Compound	Symmetry	System	Theory	Computed band gap [eV]
Ti2S2Se	-	free-standing 2D crystal	DFT-HSE06	0.0
Pd2ZnBi	Fm-3m	constrained to the Pd2AgBi lattice	SCAN	0.0